r2SCAN with HSE06 band edges predicts that K vacancy in KCa4(BO3)3 (Ama2) (in the growth that favours it most) (remark: further charges may be stable) has a formation energy at the VBM for charge state -1 of 2.22 eV.